First-principles data

| Formula | Symmetry | Method | Remark | Magnetic moment per atom [μ_B/atom] |
|---|---|---|---|---|
| AlGa2AsS3 | Cm | r2SCAN+rVV10 | - | 0.00 |
| Cu2HgGeSe2S2 | Fmm2 | r2SCAN meta-GGA | - | 0.00 |
| HfMn3 intermetallic | P3m1 | r2SCAN meta-GGA | - | 0.00 |
| nickel hafnium silicide (Ni2HfSi) | Fm-3m | r2SCAN meta-GGA | - | 0.00 |
| cesium antimony bromide | P-3m1 | r2SCAN+rVV10 | - | 0.00 |
| CoAgPO4 | P-1 | r2SCAN+U+rVV10 | - | 0.00 |
| zinc ruthenium oxide (ZnRuO4) | Cmmm | r2SCAN meta-GGA | - | 0.00 |
| strontium zinc phosphide (Sr3Zn2P4) | C2/m | LAK | - | 0.00 |
| Rb2P2S6 | Immm | r2SCAN meta-GGA | - | 0.00 |
| CuC4H4O4·H2O | P-1 | r2SCAN+rVV10 | - | 0.00 |
| rhombohedral antimony selenide | R-3m | r2SCAN+rVV10 | - | 0.00 |
| silver telluride (AgTe3) | Im-3m | vdW-DF-cx | - | 0.00 |
| Ag2BeSnS4 | I-42m | r2SCAN+rVV10 | - | 0.00 |
| calcium zirconium oxide (Ca3Zr2O7) | Cmcm | r2SCAN meta-GGA | - | 0.00 |
| niobium vanadium tin carbide (NbVSnC) | P-3m1 | r2SCAN meta-GGA | the magnetic order is undecided | 0.00 |
| aluminate sodalite Al6Sr4O12S | - | r2SCAN meta-GGA | - | 0.00 |
| lanthanum scandium antimonide (LaScSb) | I4/mmm | r2SCAN meta-GGA | - | 0.60 |
| Ba5OS4 | I4 | r2SCAN meta-GGA | - | 0.00 |
| magnesium nickel oxide (Mg2Ni9O13) | Cm | r2SCAN meta-GGA | the magnetic order is undecided | 0.00 |
| beryllium iron telluride (BeFeTe2) | P-4m2 | r2SCAN+rVV10 | - | 0.00 |
| Hf4NbSn3 | P-31m | r2SCAN meta-GGA | - | 0.00 |
| Ca12Be17O29 | F-43m | r2SCAN meta-GGA | - | 0.00 |
| Ni5Pd2 | Ibam | r2SCAN meta-GGA | - | 0.65 |
| MnFe4Ga intermetallic | P3m1 | r2SCAN meta-GGA | - | 2.07 |
| SrCaB5O9Cl·H2O | P1 | r2SCAN meta-GGA | - | 0.00 |
| Sc3Ir2 intermetallic | P-3m1 | r2SCAN meta-GGA | - | 0.00 |
| MgNa2GeTe4 | I-4 | r2SCAN meta-GGA | - | 0.00 |
| CaPt2Si | P6222 | r2SCAN meta-GGA | - | 0.00 |
| titanium manganese boride (TiMn2B4) | Immm | r2SCAN meta-GGA | - | 0.66 |
| calcium metagermanate wollastonite | - | r2SCAN meta-GGA | - | 0.00 |
| ScMgNb intermetallic | P4/nmm | r2SCAN meta-GGA | - | 0.00 |
| LaRh2B2C | I4/mmm | r2SCAN meta-GGA | - | 0.00 |